Calculated properties

[DD-RSH-CAM] aluminum nitride (AlN), Mn atom occupying an Al lattice site (remark: this method missed its lab check on levels): zero-phonon energy for electron capture at a centre of charge 0 = 4.02 eV, Franck-Condon shift dFC for capture of an electron by a center of charge 0 = 0.91 eV, average vibrational quantum for electron capture by a centre of charge 0 = 89 meV, lower bound on the Huang–Rhys factor S for electron capture in charge state 0 = 10.3, classical activation energy for non-radiative electron capture by a centre of charge 0 = 2.64 eV, PL peak position for radiative electron capture by the 0 charge state = 3.10 eV
[ωB97M-V//r2SCAN+rVV10] a-SiO2 carrying 1.4 free OH nm⁻², ligand transfer O* + NbF5 → O-NbF4* + F*, which hands F to a top Si atom (originally bonded to 4 O), periodic surface cell, 1.45 nm² in area (remark: not checked against measurements; a lower path may exist; one patch of a glass that a learned potential made; the site is in a strained three-membered ring; the surface is metastable, as it has a lower form): reaction barrier with respect to the adsorbed reactant = 1.24 eV, transition state energy with respect to the separated reactants = 0.02 eV, reverse barrier = 1.60 eV, max_(i<j) (Ej − Ei) along the reaction path = 1.24 eV
[DD-RSH-CAM] 3R-MoS2 (R3m), In on Mo's site (remark: this method missed its lab check): acceptor ionization energy (0/-1) = 0.37 eV, transition level ε(0/-1) measured down from the CBM = 1.01 eV, transition level ε(-1/-2) measured from the VBM = 0.83 eV, transition level ε(-1/-2) measured down from the CBM = 0.55 eV
[DFT-HSE06] oxygen vacancy after NH addition in the near-interface region of an all-amorphous SiO2-on-InGaZnO4 stack (model #2), distance from interface 1 into the amorphous SiO2: 1.7 Å (remark: one site in one model; includes a wider rearrangement of the stack; the passivant doesn't stay bonded at the defect; not checked against measurements): E_bind(NH) (relative to the isolated radical, Fermi energy at the VBM of amorphous InGaZnO4, positive if exothermic) = 4.48 eV
[HSE06 on r2SCAN geometries] amorphous InGaZnO_x (In/Ga/Zn molar ratio 1/3/6), O atom (bonded to 1 In, 1 Ga and 2 Zn; 3.08 Å from the defect) at interstitial H (charge -1; as a hydroxyl; nearest metals Zn at 2.4 Å, Zn at 2.7 Å, In at 2.7 Å, In at 2.7 Å and In at 2.8 Å) (remark: such values missed their lab check; a learned potential made the glass; metals trap two of the electrons, and in HSE06 such forms are almost never as stable as charge +1; includes a lasting rearrangement of the glass): ¹⁷O QCC (C_Q) = -2.10 MHz
[HSE06 on r2SCAN+rVV10 geometries] o-HfO2 (Pca2₁, polar) with 1.56% of O sites vacant and uncompensated, (001) film under -2% biaxial epitaxial strain, Hf32O63 cell (remark: not checked against measurements): calculated bandgap energy (counting any defect levels) = 2.84 eV
[r2SCAN+rVV10] B in place of Al at the 180° domain wall on (21-30) in wurtzite AlN, an IDB* with a kink every 2½ cells, whose step moves those kinks, at -2% biaxial strain across the polar axis, charge 0, one defect per 81 Å² of wall (remark: not checked against measurements): defect–domain-wall binding energy (positive = attractive) = 0.303 eV, energy difference between the two domains (absolute value) = 0.000 eV
[B2GP-PLYP-D3(BJ)//ωB97X-D3(BJ)] O⁻ production by DEA to gas-phase NO3 with NO2 as the neutral fragment, parent molecule: the neutral radical of the nitrato ligand (remark: not checked against measurements): 0 K thermochemical threshold energy = 0.50 eV